Crystal & System & Method & Remark & Result \\
\hline
wurtzite AlN co-doped with Ga (16.7% of cation sites) and La (16.7% of cation sites) & zero stress, one Al$_{32}$Ga$_8$La$_8$N$_{48}$ special quasirandom structure (SQS), single-domain & hybrid DFT (HSE06) & not checked against measurements & piezoelectric coefficient e$_{33}$ 1.15 C/m2; piezoelectric coefficient e$_{31}$ -0.54 C/m2; piezoelectric coefficient e$_{15}$ -0.50 C/m2; e31,f -0.92 C/m2 \\
Hf$_{0.5}$Zr$_{0.5}$O$_2$:Gd (Pca2₁, 12.5% cation-site substitution, 3.12% of O sites vacant for charge balance) & film orientation (111), biaxial strain 0%, alloy model: one Hf$_{14}$Zr$_{14}$Gd$_4$O$_{62}$ SQS, domain state: single, tensor axes: 1 = long axis, 3 = P direction from the fluorite reference & DFT (LDA) & not checked against measurements & piezoelectric coefficient e$_{33}$ -0.83 C/m2; piezoelectric coefficient e$_{31}$ 0.20 C/m2; piezoelectric coefficient e$_{32}$ -1.01 C/m2; piezoelectric coefficient e$_{15}$ 0.27 C/m2; piezoelectric coefficient e$_{24}$ 0.89 C/m2 \\
polar Pca2₁ phase of Hf$_{0.5}$Zr$_{0.5}$O$_2$ with 3.12 cat.% Al and 3.12 cat.% Ta & mechanically free, single Hf$_{15}$Zr$_{15}$AlTaO$_{64}$ SQS, monodomain, long axis as 1, polarization as 3, sign of P taken from the fluorite reference & hybrid DFT (HSE06) & not checked against measurements & piezoelectric coefficient e$_{33}$ -1.49 C/m2; piezoelectric coefficient e$_{31}$ -2.42 C/m2; piezoelectric coefficient e$_{32}$ -1.70 C/m2; piezoelectric coefficient e$_{15}$ -0.42 C/m2; piezoelectric coefficient e$_{24}$ 0.63 C/m2 \\
polar orthorhombic (Pca21) Hf0.5Zr0.5O2 & (101) film at -3% biaxial strain, one quasi-random Hf16Zr16O64 cell, single domain, axis 1 the long one and 3 along the polarization as counted from fluorite & DFT (r2SCAN) & not checked against measurements & piezoelectric coefficient e$_{33}$ -1.90 C/m2; piezoelectric coefficient e$_{31}$ -1.80 C/m2; piezoelectric coefficient e$_{32}$ -2.32 C/m2; piezoelectric coefficient e$_{15}$ -0.33 C/m2; piezoelectric coefficient e$_{24}$ 0.66 C/m2 \\
wurtzite AlN co-doped with Zn (25% of cation sites) and V (12.5% of cation sites) & zero stress, one Al$_{30}$Zn$_{12}$V$_6$N$_{48}$ special quasirandom structure (SQS), single-domain & hybrid DFT (HSE06) & not checked against measurements & piezoelectric coefficient e$_{33}$ 1.27 C/m2; piezoelectric coefficient e$_{31}$ -0.39 C/m2; piezoelectric coefficient e$_{15}$ -0.16 C/m2; e31,f -0.85 C/m2 \\
wurtzite AlN with Yb on 8.33% of the cation sites & stress-free, one quasi-random Al44Yb4N48 cell, single domain & hybrid DFT (HSE06) & not checked against measurements & piezoelectric coefficient e$_{33}$ 1.74 C/m2; piezoelectric coefficient e$_{31}$ -0.66 C/m2; piezoelectric coefficient e$_{15}$ -0.32 C/m2; e31,f -1.29 C/m2 \\
Hf$_{0.5}$Zr$_{0.5}$O$_2$:Mn (Pca2₁, 3.12% cation-site substitution, 1.56% of O sites vacant for charge balance) & mechanically free, single Zr$_{16}$Hf$_{15}$MnO$_{63}$ SQS, monodomain, long axis as 1, polarization as 3, sign of P taken from the fluorite reference & hybrid DFT (HSE06) & not checked against measurements & piezoelectric coefficient e$_{33}$ -1.16 C/m2; piezoelectric coefficient e$_{31}$ -1.72 C/m2; piezoelectric coefficient e$_{32}$ -1.52 C/m2; piezoelectric coefficient e$_{15}$ -0.28 C/m2; piezoelectric coefficient e$_{24}$ 0.57 C/m2 \\
wurtzite Al$_{0.67}$Sc$_{0.33}$N doped with 8.33% Ga on the cation sites & (0001) film, +3% epitaxial strain, one Al$_{28}$Sc$_{16}$Ga$_4$N$_{48}$ SQS supercell, single-domain state & DFT (PBEsol) & not checked against measurements & piezoelectric coefficient e$_{33}$ 3.97 C/m2; piezoelectric coefficient e$_{31}$ -0.76 C/m2; piezoelectric coefficient e$_{15}$ -0.09 C/m2; e31,f -4.97 C/m2 \\
polar orthorhombic (Pca21) Hf0.5Zr0.5O2 with B on 12.5% of the cation sites and compensating vacancies on 3.12% of the O sites & stress-free, one quasi-random Hf14Zr14B4O62 cell, single domain, axis 1 the long one and 3 along the polarization as counted from fluorite & DFT (LDA) & not checked against measurements & piezoelectric coefficient e$_{33}$ -0.91 C/m2; piezoelectric coefficient e$_{31}$ -0.80 C/m2; piezoelectric coefficient e$_{32}$ -0.64 C/m2; piezoelectric coefficient e$_{15}$ -0.11 C/m2; piezoelectric coefficient e$_{24}$ 0.41 C/m2 \\
wurtzite Ga0.75Sc0.25N with Y on 4.17% of the cation sites & stress-free, one quasi-random Ga34Sc12Y2N48 cell, single domain & hybrid DFT (HSE06) & not checked against measurements & piezoelectric coefficient e$_{33}$ 1.64 C/m2; piezoelectric coefficient e$_{31}$ -0.51 C/m2; piezoelectric coefficient e$_{15}$ -0.27 C/m2; e31,f -1.29 C/m2 \\
polar orthorhombic (Pca21) HfO2 with N on 3.12% of the anion sites and compensating vacancies on 1.56% of the O sites & (001) film at +2% biaxial strain, Hf32O61N2 cell, single domain, axis 1 the long one and 3 along the polarization as counted from fluorite & DFT (LDA) & not checked against measurements & piezoelectric coefficient e$_{33}$ -1.70 C/m2; piezoelectric coefficient e$_{31}$ -1.96 C/m2; piezoelectric coefficient e$_{32}$ -1.39 C/m2; piezoelectric coefficient e$_{15}$ -0.36 C/m2; piezoelectric coefficient e$_{24}$ 0.53 C/m2 \\
polar Pca2₁ phase of HfO$_2$ with 9.38 cat.% Sc and 9.38 cat.% P & mechanically free, single Hf$_{26}$Sc$_3$P$_3$O$_{64}$ SQS, monodomain, long axis as 1, polarization as 3, sign of P taken from the fluorite reference & r2SCAN+rVV10 & not checked against measurements; functionals disagree widely & piezoelectric coefficient e$_{33}$ -0.95 C/m2 \\
polar orthorhombic (Pca21) Hf0.5Zr0.5O2 with Ce on 6.25% of the cation sites & (001) film at +3% biaxial strain, one quasi-random Hf15Zr15Ce2O64 cell, single domain, axis 1 the long one and 3 along the polarization as counted from fluorite & DFT (r2SCAN) & not checked against measurements & piezoelectric coefficient e$_{33}$ -2.94 C/m2; piezoelectric coefficient e$_{31}$ -5.34 C/m2; piezoelectric coefficient e$_{32}$ -2.86 C/m2; piezoelectric coefficient e$_{15}$ -0.92 C/m2; piezoelectric coefficient e$_{24}$ 0.12 C/m2 \\
wurtzite AlN with B on 25% of the cation sites, with the dopants filling whole columns along c & stress-free, Al36B12N48 cell, single domain & r2SCAN+rVV10 & not checked against measurements & piezoelectric coefficient e$_{33}$ 1.20 C/m2; piezoelectric coefficient e$_{31}$ -0.46 C/m2; piezoelectric coefficient e$_{15}$ -0.13 C/m2; e31,f -0.87 C/m2 \\
wurtzite AlN with Gd on 4.17% of the cation sites & stress-free, one quasi-random Al46Gd2N48 cell, single domain & hybrid DFT (HSE06) & not checked against measurements & piezoelectric coefficient e$_{33}$ 1.57 C/m2; piezoelectric coefficient e$_{31}$ -0.61 C/m2; piezoelectric coefficient e$_{15}$ -0.35 C/m2; e31,f -1.11 C/m2 \\
wurtzite ZnO co-doped with Li (16.7% of cation sites) and Sc (16.7% of cation sites) & zero stress, one Zn$_{32}$Li$_8$Sc$_8$O$_{48}$ special quasirandom structure (SQS), single-domain & DFT (LDA) & not checked against measurements & piezoelectric coefficient e$_{33}$ 2.27 C/m2; piezoelectric coefficient e$_{31}$ -0.61 C/m2; piezoelectric coefficient e$_{15}$ -0.43 C/m2; e31,f -2.28 C/m2 \\